First-principles data

r2SCAN meta-GGA gives N3NaZr2 (space group Cm) an electronic dielectric constant of 8.30, a min. optical phonon freq. of 73 cm-1, a wavenumber of the highest vibrational mode at the Brillouin zone center with TO–LO splitting of 659 cm-1, a maximum refractive index n over all polarization directions of 2.96 and a maximum principal value of the zirconium Born effective charge tensor of 8.36 e.